Calculated properties

C13H11Br2N2Sb (No. 8), at p = 4 GPa by BEEF-vdW => calculated band gap 1.96 eV